Calculated properties

Within DD-PBE0 on HSE06 geometries, a pair made of a La-on-Zr substitution and a W-on-Hf substitution (La_Zr–W_Hf) in ordered Hf0.5Zr0.5O2 (space group Pc, No. 7) (polar orthorhombic phase, Hf and Zr in alternate (001) planes, charge -3, spin 1, about C1 symmetry, nucleus: O with 2 Zr at 2.14 to 2.22 Å, 1 W at 2.21 Å and 1 Hf at 2.24 Å, 2.21 Å from the atom with the most spin) is found to have an isotropic ¹⁷O hyperfine coupling a of -3.60 MHz, an axial ¹⁷O hyperfine coupling b (A∥ = a + 2b) of 2.08 MHz, a quadrupole coupling eQVzz/h of ¹⁷O of 1.32 MHz and a net spin on the atom (in its Voronoi cell) of 0.073 electrons. H3PO4-mediated Si–N bond hydrolysis in Si(NH2)3–NHBH2 (SiBN cluster model) in water (3 further explicit waters, etchant at 1 mol/L, an alternative to the lowest path found, associative path) was studied in r2SCAN-D4/SMD//B3LYP-D4 (remark: this method missed its lab check; ωB97M-V's Si-N barriers are far below those from measured etch rates), where its Gibbs energy barrier at 25 °C (largest rise from the reactants or any minimum reached first) equals 94.3 kJ/mol.